DFT results

crystal; method; remark; upper-bound log10 k(p→∞) at 200 °C, with k in s⁻¹; upper-bound log10 k(p→∞) at 300 °C, with k in s⁻¹; upper-bound log10 k(p→∞) at 400 °C, with k in s⁻¹
gas-phase reaction SiMeCl3 → SiMeCl2 + Cl; a collision-limit estimate on ωB97M-V//PBE0-D3(BJ); not checked against measurements; -34.8; -25.6; -19.2